DFT results

Within rev-vdW-DF2, Al3TeSe3 in Pm is found to have a volume of 23 Å³ per atom.
A neutral Zn-site vacancy (V(Zn)) in CaCu2Zn2 in I4/mmm (cell size N_atoms = 25) was studied in DFT (r2SCAN), where its mean outward shift of the defect site's first shell of neighbours equals -0.787 Å and its largest shift of a host atom equals 0.797 Å.